Calculations on gaseous PdI2⁻ (doublet, anion of: palladium diiodide) with ωB97X-D3(BJ) yield a harm. freq. (mode 1/4, ascending) of 56 cm⁻¹, a harm. freq. (mode 2/4, ascending) of 57 cm⁻¹, a harm. freq. (mode 3/4, ascending) of 134 cm⁻¹ and a harm. freq. (mode 4/4, ascending) of 228 cm⁻¹.
Calculations on the F⁻-induced scission of the Y–O bond of Y(OH)$_{2}$(H$_{2}$O)-OSi(OH)$_{3}$ (a model cluster for Y silicate) in water (explicit solvation by 3 further H2O, 1 mol dm⁻³ etchant, mechanism in which the metal first coordinates the new ligand) with r²SCAN-D4/SMD//B3LYP-D4 (remark: this method missed its lab check; in ωB97M-V/SMD it lies below a neighboring minimum, so is no barrier from that side; the vibrations don't confirm a saddle; includes the metal's uptake of water; the metal may hold too few waters; forms with a further bridge, which can be much lower, were left out) yield a free energy of the third transition state (Y-O bond breaking) with respect to the isolated reactants at 25 °C of -29.1 kJ mol⁻¹.